Calculated properties

## TeSO<sub>5</sub> (P-1)
r2SCAN+rVV10 results
m<sub>e</sub>*: 6.50 m₀

## SrLaAl<sub>3</sub>O<sub>7</sub> (Cmm2)
r²SCAN results
m<sub>e</sub>*: 0.52 m₀

## Pb<sub>2</sub>MnSnCl<sub>8</sub> (P2/m)
r2SCAN+U+rVV10 results
m<sub>e</sub>*: 1.20 m₀

## C<sub>14</sub>H<sub>13</sub>BrClN<sub>3</sub>O<sub>3</sub> (P-1)
r2SCAN+rVV10 results
m<sub>e</sub>*: 6.60 m₀

## Zn2O(SO4) (C2/m)
r²SCAN results
m<sub>e</sub>*: 0.44 m₀

## NaPb2InCl6 (R3)
r2SCAN+rVV10 results
m<sub>e</sub>*: 2.20 m₀

## Rb<sub>4</sub>ZrS<sub>4</sub> (P4<sub>2</sub>/nmc)
r2SCAN+rVV10 results
m<sub>e</sub>*: 0.84 m₀

## C<sub>18</sub>H<sub>18</sub>ClNOS (P-1)
r2SCAN+rVV10 results
m<sub>e</sub>*: 11.00 m₀

## GeSeBr (C2/m)
r2SCAN+rVV10 results
m<sub>e</sub>*: 0.47 m₀

## RbCaBr<sub>3</sub> (Pnma)
r2SCAN+rVV10 results
m<sub>e</sub>*: 0.36 m₀

## Cr(SO<sub>4</sub>)F (P-1)
r2SCAN+U results
m<sub>e</sub>*: 3.30 m₀

## K2NaLaF6 (P21/c)
r²SCAN results
m<sub>e</sub>*: 0.59 m₀

## C24H32N4O6 (P-1)
r2SCAN+rVV10 results
m<sub>e</sub>*: 3.90 m₀

## UBa$_2$Rb$_3$S$_6$ (#12)
r2SCAN+rVV10 results
m<sub>e</sub>*: 6.10 m₀

## Rb2K3AuP2 (P63/mmc)
r2SCAN+rVV10 results
m<sub>e</sub>*: 0.33 m₀

## MgHfF<sub>6</sub> (R-3)
r²SCAN results
m<sub>e</sub>*: 13.00 m₀